- GeSe2 (space group P-3m1, #164): PBE+D3(BJ) calculated electronic band gap 0.00 eV; vs experiment: GeSe2 (amorphous): optical gap = 2.18 eV (298 K, Tauc gap)
- SrMgI4 (space group R-3m, #166): PBE calculated electronic band gap 1.79 eV